amorphous MoO₃ slab with a surface OH density of 4.1 per nm², modeling the native oxide on molybdenum, reaction O-H* + MoOF4 → O-MoOF3* + HF, 1.46 nm² slab cell, gas phase at 10 Pa
functional: transition-state theory on r²SCAN+rVV10
remark: this method missed its lab check on sticking probabilities; a lower path may exist; from a constrained structure, not a true saddle; one patch of a glass that a learned potential made; other bonds change too; the product isn't quite the equation's; with estimated vibrations
log10 of the site-normalised net rate (s⁻¹) at 150 °C, parallel reactions not considered: 1.1
log10 of the site-normalised net rate (s⁻¹) at 250 °C, parallel reactions not considered: 1.5
log10 of the site-normalised net rate (s⁻¹) at 350 °C, parallel reactions not considered: 1.7
log10 of the site-normalised net rate (s⁻¹) at 450 °C, parallel reactions not considered: 1.9

bare TiN(100), reaction MoO2Cl2 → MoO2Cl* + Cl* at a full inhibitor layer of butyltrihydroxysilane (bound by Si(nBu)(OH)3 → SiC4H11O3* + ½ H2; 5.6 per nm²), less one molecule per cell,, 1.78 nm² cell, gas at 10 Pa
functional: transition-state theory on optB88-vdW//r²SCAN+rVV10
remark: not checked against measurements; from a constrained structure, not a true saddle; with estimated vibrations
common logarithm of the forward reaction rate coefficient (per second, from the adsorbed state) at 400 °C: 6.2

dissociative ionization of gaseous Ir(N₂) to Ir + N₂⁺ + 2 e⁻ by electron impact
functional: r²SCAN-D4//ωB97X-D3(BJ)
remark: not checked against measurements
0 K thermochemical threshold energy: 16.88 eV

alpha-Al₂O₃, gallium on the aluminum site adjacent to carbon on the aluminum site, charge +1, atom: C with 3 O at 1.30 Å, part of the defect
functional: HSE06 ΔSCF on r²SCAN geometries
remark: such values missed their lab check
C 1s core-level shift with respect to C_Al in the +1 charge state: -0.03 eV

polar orthorhombic (Pca2_1) HfO₂, Al on 12.5% of cation sites, Ce on 6.25% of cation sites, compensating O vacancies on 3.12% of O sites, σ = 0, one Hf₂₆Al₄Ce₂O₆₂ SQS supercell, coherent polarization reversal with polar/spacer layer exchange
functional: PBEsol
remark: not checked against measurements
barrier height for polarization switching: 26.2 meV per formula unit
energy of the polarization-reversed state with respect to the starting state, for a fixed dopant arrangement: 10.8 meV per formula unit
half of the polarisation reversal 2P_s along the c-axis: 38.9 μC/cm²

amorphous-phase Y₂Si₂O₇, reaction Y-O + H2O → Y-OH + H-O of one molecule with one Y-O bond, lowest value found among bonds of this type
functional: PBE0-D3(BJ) on r²SCAN+rVV10 geometries
remark: the same calculation in r2SCAN+rVV10 missed its lab check on reaction energies; a learned potential made the glass; the search is unsure in glasses with a metal; the attacked bond doesn't fully break
energy of reaction from the separated gas molecule and glass, negative when energetically favored: -1.72 eV

*SiF₂ → *SiF + *F on NiSi₂(111) (Si-terminated)
functional: r²SCAN+rVV10//rev-vdW-DF2
remark: the same calculation in rev-vdW-DF2 missed its lab check
energy barrier for the surface reaction from the adsorbed initial state: 0.60 eV
apparent activation energy relative to the gas-phase reactant: -1.19 eV

polar orthorhombic (Pca21) ZrO₂ with Y on 6.25% of the cation sites and compensating vacancies on 1.56% of the O sites, (001) thin film under 0% epitaxial strain, equal biaxial, one Zr₃₀Y₂O₆₃ SQS supercell, single-domain, Cartesian 1 along the longest lattice vector of the polar cell, 3 along +P with fluorite as the zero of polarization
functional: PBEsol
remark: not checked against measurements
piezoelectric stress coefficient e33: -1.39 C/m²
piezoelectric stress coefficient e31: -1.14 C/m²
piezoelectric stress coefficient e32: -1.64 C/m²
piezoelectric stress coefficient e15: -0.18 C/m²
piezoelectric stress coefficient e24: 0.75 C/m²